DFT results

We ran WC on Ba2Pd2SeS3 (Pm) and found that its energy of mixing from BaPdS2 and BaPdSe2 in the Cmcm structure is 4.521 meV/atom.